First-principles data

formula & system & theory & remark & log10 of the uptake rate ratio of W(110) to SiO2 at 150 °C & log10 of the uptake rate ratio of W(110) to SiO2 at 250 °C & log10 of the uptake rate ratio of W(110) to SiO2 at 350 °C \\
\hline
pair of bare W(110) and, as its reference, amorphous SiO2 with 4.1 OH/nm² & initial uptake of methoxo(methyl)bis(methylcyclopentadienyl)hafnium after the inhibitor butanal (100 Pa; a full layer wherever it stays), precursor pressure of 10 Pa & transition-state theory on r2SCAN+rVV10 (no better than guessing on published processes) & this method missed its lab check on sticking probabilities; first steps on ideal surfaces, not a film's selectivity; one patch of a glass that a learned potential made; the reference surface relaxed to a lower form; the slab has a lower form; this approach missed its lab check on selectivity; uptake on W(110) may be too high & -20.4 & -17.3 & -14.6 \\